Computed values

| Formula | Symmetry | Theory | Result |
|---|---|---|---|
| Sc3RhGa5 | Amm2 | r2SCAN | resistivity times mean free path along worst axis 41.6 ×10⁻¹⁶ Ω m² |
| Al6Ba2PdZn | R-3m | r2SCAN | resistivity times mean free path along worst axis 32.1 ×10⁻¹⁶ Ω m² |
| MgAlSi | Pnma | r2SCAN | resistivity times mean free path along worst axis 37.9 ×10⁻¹⁶ Ω m² |
| La2Pd3InAl4 | P-4m2 | r2SCAN | resistivity times mean free path along worst axis 38.7 ×10⁻¹⁶ Ω m² |
| AlCoLa | C2/m | r2SCAN | resistivity times mean free path along worst axis 33.2 ×10⁻¹⁶ Ω m² |
| ScZr2Ag | P4mm | r2SCAN | resistivity times mean free path along worst axis 25.5 ×10⁻¹⁶ Ω m² |
| AlCr2V3 | P4/mmm | r2SCAN | resistivity times mean free path along worst axis 163 ×10⁻¹⁶ Ω m² |
| Ca2GePt | P21/m | r2SCAN | resistivity times mean free path along worst axis 142 ×10⁻¹⁶ Ω m² |
| GaPt2Sc6 | Immm | r2SCAN | resistivity times mean free path along worst axis 42.6 ×10⁻¹⁶ Ω m² |
| AlSiY | P-6m2 | r2SCAN | resistivity times mean free path along worst axis 61.7 ×10⁻¹⁶ Ω m² |
| Al2PdRh | P4/mmm | r2SCAN | resistivity times mean free path along worst axis 17.5 ×10⁻¹⁶ Ω m² |
| CrMo2W3 | Cmmm | r2SCAN | resistivity times mean free path along worst axis 11.0 ×10⁻¹⁶ Ω m²; spin polarisation of current -15 % |